First-principles data

dissociation of adsorbed CHCHO into adsorbed C2H2 and O on Ru(10-11)
functional: harmonic transition-state theory on r²SCAN+rVV10//rev-vdW-DF2
remark: the same calculation in rev-vdW-DF2 missed its lab check on barriers
200 °C forward rate constant, log10(k/s⁻¹): 7.0
300 °C forward rate constant, log10(k/s⁻¹): 8.1
400 °C forward rate constant, log10(k/s⁻¹): 8.8
base-10 logarithm of the per-site reverse rate constant in s⁻¹ at 300 °C and unit coverages: -2.3

the reaction MoOF2* → MoOF* + F* on Mo(110)
functional: harmonic transition-state theory on optB88-vdW//rev-vdW-DF2
remark: the same calculation in rev-vdW-DF2 missed its lab check on barriers
200 °C forward rate constant, log10(k/s⁻¹): 7.8
300 °C forward rate constant, log10(k/s⁻¹): 8.6
400 °C forward rate constant, log10(k/s⁻¹): 9.2
base-10 logarithm of the per-site reverse rate constant in s⁻¹ at 300 °C and unit coverages: 5.7

reaction Ir(Me-amd)(CO)* → Ir(CO)* + Me-amd* on Ir(111), Me-amd: N,N'-dimethylacetamidinate
functional: harmonic transition-state theory on r²SCAN+rVV10//rev-vdW-DF2
remark: the same calculation in rev-vdW-DF2 missed its lab check on barriers
200 °C forward rate constant, log10(k/s⁻¹): 10.5
300 °C forward rate constant, log10(k/s⁻¹): 11.1
400 °C forward rate constant, log10(k/s⁻¹): 11.4
base-10 logarithm of the per-site reverse rate constant in s⁻¹ at 300 °C and unit coverages: 12.0

*CH2CHCHO + *O → *CH2CHCO + *OH on Rh(111)
functional: harmonic transition-state theory on optB88-vdW//rev-vdW-DF2
remark: the same calculation in rev-vdW-DF2 missed its lab check on barriers
lg(kf/s⁻¹) at 200 °C, site-normalised, unit coverages: -1.4
lg(kf/s⁻¹) at 300 °C, site-normalised, unit coverages: 1.2
lg(kf/s⁻¹) at 400 °C, site-normalised, unit coverages: 3.1
base-10 logarithm of the per-site reverse rate constant in s⁻¹ at 300 °C and unit coverages: 1.0